According to CCSD(T)//ωB97X-D3(BJ), formation of the OH⁺ fragment ion via e⁻ + Mn(OH) → Mn + OH⁺ + 2e⁻ in the gas phase (remark: not checked against measurements) has a 0 K thermochemical limit for the reaction of 16.27 eV.